Calculated properties

With PBEsol, we obtain for LaCdSi (space group I41md) an average DOS within approximately ±0.2 eV of the Fermi level of 0.653 states/eV per atom, a G_VRH of 46.84 GPa, an E_VRH of 116.6 GPa, an elastic stiffness coefficient c11 of 126.6 GPa, an elastic stiffness coefficient c12 of 44.24 GPa and an elastic stiffness coefficient c13 of 48.23 GPa.

With LDA, we obtain for MnBa₂O₂Cl₂ (space group #139) (remark: not the ground state; doubtful: it includes the strain energy of another functional's geometry) a formation energy from the elements of -2.6 eV atom⁻¹.

Calculations on W₆VTi (space group #123) with HSE06 (remark: doubtful: the average over energy may be far from the value at the Fermi level itself, and can even change the other way) yield an average DOS within approximately ±0.2 eV of the Fermi level of 0.505 states/eV per atom.

Experiment gives Ti (P63/mmc) a resistivity of 45.35 μΩ cm (α, hexagonal close-packed, single crystal, in the basal plane, 298 K), a resistivity of 48 μΩ cm (hexagonal, single crystal, along c, 298 K) and an electron–phonon coupling constant of 0.38 (empirical, from tunnelling, Tc and specific heat). With PBEsol, we obtain for alpha-Ti (space group P63/mmc) (remark: doubtful) a 300 K lattice-scattering resistivity in the basal plane of 58.32 μΩ cm, a c-axis electron-phonon resistivity at 300 K of 53.98 μΩ cm, an electron-phonon mass enhancement parameter λ of 0.739 and an electron mean free path at 300 K of 2.376 nm.

Calculations on VTaMo₂C₂ (space group #8) with PET-OMat-S (machine-learned potential) yield a G_VRH of 49.15 GPa, an E_VRH of 137.5 GPa, a polycrystalline Poisson's ratio ν (Hill average) of 0.399, an aggregate compressional wave velocity VP of 5.452 km s⁻¹, a transverse wave speed cT in a polycrystalline solid of 2.237 km s⁻¹ and a Debye characteristic temperature from elastic data of 323.8 K.

With PBEsol, we obtain for Bi₃Rh₄Mn₄Sb (space group #215) an average DOS within approximately ±0.4 eV of the Fermi level of 0.679 states/eV per atom, a spin polarization near the Fermi level of 9.96 %, a G_VRH of 28.99 GPa, an E_VRH of 80.24 GPa, a highest zone-center phonon frequency of the computed cell of 209.5 cm^-1 and a maximum site-projected spin moment of 3.750 μB.

Calculations on Cs₃SO₄H (space group #215) (on the lattice of Cs3SO4F) with HSE06 (remark: without LO-TO splitting) yield a highest-frequency Γ mode without LO–TO splitting of 1108 cm^-1.

Calculations on GaCo₄Y (space group #216) (-1% uniaxial strain along [001]) with r2SCAN yield a ρ_calc of 7.771 g/cm3, an average nearest-neighbor distance of 2.590 Å, a minimum first-shell coordination distance d_min of Co of 2.454 Å, a longest center-to-vertex distance in the Co coordination polyhedron of 2.478 Å and an avg. transverse strain εT of 0.658 %.

Calculations on CuHg2GaSeS3 (space group P1) with HSE06 (remark: doubtful: it includes the strain energy of another functional's geometry) yield a CuHg₂GaSe₄–CuHg₂GaS₄ mixing energy (I4̄ endmembers as reference) of 3.094 meV/atom.

Calculations on Zn₂LaBaSr₈ (space group #139) with PBEsol yield an incompressibility of 16 GPa.

Calculations on NbCaBa₂S₆ (space group #12) with HSE06 yield a calculated band gap of 0.0 eV.

With PBEsol, we obtain for Na₃Cs₃H₄F₂ (space group #38) a mean atomic volume of 22 A^3/atom.